At the LAK with a full core hole on r2SCAN geometries level, an O atom (neighbours Ga at 1.90 Å (which has 4 O), Ga at 1.96 Å (3 O), Ga at 1.99 Å (4 O); 2.03 Å from the defect) at an O vacancy (charge 0; the missing O was bonded to 2 Ga and 1 Zn; nearest metals Ga at 1.7 Å, Ga at 1.8 Å, Zn at 1.9 Å, Zn at 2.9 Å and Zn at 3.6 Å) in a-InGaZnO4 (low density, 5.24 g/cc) (remark: such values missed their lab check; a learned potential made the glass) shows an O K-edge NEXAFS onset shift referenced to the same atom without the defect of -0.22 eV and a shift of the intensity-weighted mean energy of the O K-edge absorption vs. the same atom with the defect absent of -0.21 eV.

At the LAK with a full core hole on r2SCAN geometries level, an O atom (neighbours Ga at 1.88 Å (which has 4 O), Ga at 1.90 Å (4 O), Ga at 1.99 Å (5 O); 3.3 Å from the defect) at an O vacancy (charge +2; the missing O was bonded to 1 In, 1 Ga and 1 Zn; nearest metals Zn at 2.4 Å, In at 2.5 Å, Ga at 2.8 Å, Zn at 3.1 Å and Zn at 3.3 Å) in amorphous In-Ga-Zn oxide (In:Ga:Zn = 1:3:2) (remark: such values missed their lab check; a learned potential made the glass) shows an O K-edge NEXAFS onset shift referenced to the same atom without the defect of 0.63 eV and a shift of the intensity-weighted mean energy of the O K-edge absorption vs. the same atom with the defect absent of 0.43 eV.

According to r2SCAN with a full core hole, an O atom (of a hydroxyl; neighbours Ga at 1.86 Å (which has 5 O), Ga at 1.95 Å (5 O); H at 0.970 Å; 0.97 Å from the defect) at interstitial H (charge +1; as a hydroxyl; nearest metals Ga at 2.3 Å, Ga at 2.3 Å, Ga at 2.8 Å, Ga at 2.8 Å and Ga at 3.2 Å) in amorphous form of Ga2O3 (remark: such values missed their lab check; a learned potential made the glass) has an O K-edge NEXAFS onset shift referenced to the same atom without the defect of 2.73 eV and a shift of the intensity-weighted mean energy of the O K-edge absorption vs. the same atom with the defect absent of 0.95 eV.

At the LAK with a full core hole on r2SCAN geometries level, an O atom (neighbours Zn at 1.92 Å (which has 4 O), Zn at 1.94 Å (4 O), Zn at 1.96 Å (4 O), In at 2.17 Å (6 O); 2.98 Å from the defect) at an O vacancy (charge 0; the missing O was bonded to 2 In and 2 Zn; nearest metals In at 1.7 Å, Zn at 2.1 Å, In at 2.2 Å, Zn at 2.6 Å and Ga at 3.2 Å) in a-In–Ga–Zn–O with cation ratio In:Ga:Zn = 3:1:1 (remark: such values missed their lab check; a learned potential made the glass) shows an O K-edge NEXAFS onset shift referenced to the same atom without the defect of -0.12 eV and a shift of the intensity-weighted mean energy of the O K-edge absorption vs. the same atom with the defect absent of 0.06 eV.

At the r2SCAN with a full core hole level, an O atom (neighbours Zn at 1.99 Å (which has 4 O), In at 2.05 Å (4 O), In at 2.12 Å (5 O), Zn at 2.12 Å (4 O); 3.0 Å from the defect) at an O vacancy (charge 0; the missing O was bonded to 1 In, 1 Ga and 1 Zn; nearest metals Ga at 1.6 Å, Zn at 1.6 Å, In at 2.0 Å, In at 3.5 Å and Ga at 3.6 Å) in amorphous In-Ga-Zn oxide (In:Ga:Zn = 2:1:2) (remark: such values missed their lab check; a learned potential made the glass) shows an O K-edge NEXAFS onset shift referenced to the same atom without the defect of -0.35 eV and a shift of the intensity-weighted mean energy of the O K-edge absorption vs. the same atom with the defect absent of 0.03 eV.

According to r2SCAN with a full core hole, an O atom (neighbours Ga at 1.84 Å (which has 4 O), In at 2.19 Å (6 O), In at 2.28 Å (6 O), Zn at 2.35 Å (5 O); 2.68 Å from the defect) at an O vacancy (charge +2; the missing O was bonded to 2 In and 1 Zn; nearest metals Zn at 2.2 Å, In at 2.3 Å, In at 2.7 Å, Zn at 3.2 Å and In at 3.3 Å) in a-In–Ga–Zn–O with cation ratio In:Ga:Zn = 5:1:3 (remark: such values missed their lab check; a learned potential made the glass) has an O K-edge NEXAFS onset shift referenced to the same atom without the defect of -0.10 eV and a shift of the intensity-weighted mean energy of the O K-edge absorption vs. the same atom with the defect absent of -0.15 eV.

According to LAK with a full core hole on r2SCAN geometries, an O atom (neighbours In at 2.09 Å (which has 6 O), In at 2.14 Å (5 O), In at 2.17 Å (6 O), In at 2.20 Å (5 O); 3.01 Å from the defect) at an O vacancy (charge 0; the missing O was bonded to 4 In; nearest metals In at 1.6 Å, In at 1.8 Å, In at 2.2 Å, In at 2.5 Å and In at 3.6 Å) in amorphous form of In2O3 (remark: such values missed their lab check; a learned potential made the glass) has an O K-edge NEXAFS onset shift referenced to the same atom without the defect of -0.29 eV and a shift of the intensity-weighted mean energy of the O K-edge absorption vs. the same atom with the defect absent of 0.48 eV.

According to LAK with a full core hole on r2SCAN geometries, an O atom (neighbours Ga at 1.87 Å (which has 5 O), Zn at 1.97 Å (3 O), Zn at 2.04 Å (4 O), In at 2.40 Å (6 O); 2.4 Å from the defect) at an O vacancy (charge 0; the missing O was bonded to 1 Ga and 3 Zn; nearest metals Zn at 1.5 Å, Zn at 1.6 Å, Zn at 1.6 Å, Ga at 2.7 Å and In at 3.5 Å) in a-In–Ga–Zn–O with cation ratio In:Ga:Zn = 1:2:1 (remark: such values missed their lab check; a learned potential made the glass) has an O K-edge NEXAFS onset shift referenced to the same atom without the defect of 0.10 eV and a shift of the intensity-weighted mean energy of the O K-edge absorption vs. the same atom with the defect absent of -0.38 eV.